[DD-PBE0] CaZn7O8 (P3m1), S substituting for O (site 1 of 4), 12.5% S: calculated largest energy gap near the Fermi level = 2.799 eV, calculated gap between the highest occupied and lowest unoccupied levels = 2.799 eV
[r²SCAN] La2Ir3CuP4 (C222, No. 21), substitutional Ag impurity at the Ir site (AgIr) (4-fold site), 1 out of 9: ΔE_sub = 0.3 eV
[HSE06] BaIr4In6, slab model of the (001) surface, thickness ≈ 10 Å, indices referred to the ordered cell (remark: doubtful: this k-mesh is coarse for a metal): work function = 3.9 eV
[r²SCAN] TaNbVN3 (P3m1, No. 156), substitutional C impurity at the N site (C_N) (next to 3 Nb and 3 Ta), with 8.33% carbon: density of states within about 0.4 eV of the Fermi energy = 0.270 states/eV per atom